1. supported Zn_5 cluster on NH2- and NH-covered β-Si3N4(10-10) (4.5 and 4.5 per nm², respectively), most stable configuration found, no reaction with the surface: PBEsol (remark: the same calculation in r2SCAN+rVV10 missed its lab check; may include a change of the surface itself) energy to detach one atom as an isolated adatom 0.45 eV